Calculated properties

HCO adsorbed on Ru(0001) with an O precoverage of 5.9 nm⁻², 1.02 nm² cell; rev-vdW-DF2 (remark: this method missed its lab check on clean surfaces; an adsorbed state may be short-lived); change in adsorption energy from the clean surface (positive if weaker): 0.04 eV
amorphous In-Ga oxide (In:Ga = 1:5), O atom (bonded to 3 Ga; 3.33 Å from the defect) at an O vacancy (charge +2; the missing O was bonded to 3 Ga; nearest metals Ga at 1.9 Å, Ga at 1.9 Å, Ga at 2.0 Å, Ga at 3.5 Å and Ga at 3.6 Å); HSE06 on r2SCAN geometries (remark: such values missed their lab check; a learned potential made the glass); quadrupole coupling C_Q of ¹⁷O: 5.44 MHz